Calculated properties

| compound | case | functional | remark | result |
|---|---|---|---|---|
| Ruddlesden-Popper phase Ba5Zr4O13 | stress-free, space group Ccce, the ideal Ruddlesden-Popper cell's axes a ≤ b | PBEsol on r²SCAN+rVV10 geometries | not checked against measurements; its symmetry isn't settled | mean Born effective charge of Ba along a 2.67 e; mean Born effective charge of Ba along b 2.67 e; mean Born effective charge of Ba along c 2.86 e; mean Born effective charge of Zr along a 6.04 e; mean Born effective charge of Zr along b 6.04 e; mean Born effective charge of Zr along c 5.79 e |
| Al-substituted perovskite BaZrO3 (1 Al_Zr + 1 H_i per 8 f.u.) | lowest arrangement found, stress-free, space group Pm, pseudocubic axes a ≤ b ≤ c | PBEsol on r²SCAN+rVV10 geometries | not checked against measurements; its symmetry isn't settled | mean Born effective charge of Ba along a 2.76 e; mean Born effective charge of Ba along b 2.72 e; mean Born effective charge of Ba along c 2.78 e; mean Born effective charge of Zr along a 6.00 e; mean Born effective charge of Zr along b 6.00 e; mean Born effective charge of Zr along c 5.87 e |
| (Y, Al) co-substituted perovskite BaTiO3 (3 Y on Ba sites and 3 Al on Ti sites per 8 formula units) | one quasi-random cell, stress-free, space group P1, pseudocubic axes a ≤ b ≤ c | PBEsol on r²SCAN+rVV10 geometries | not checked against measurements | mean Born effective charge of Ba along a 2.84 e; mean Born effective charge of Ba along b 2.89 e; mean Born effective charge of Ba along c 2.85 e; mean Born effective charge of Y along a 3.88 e; mean Born effective charge of Y along b 4.01 e; mean Born effective charge of Y along c 4.05 e |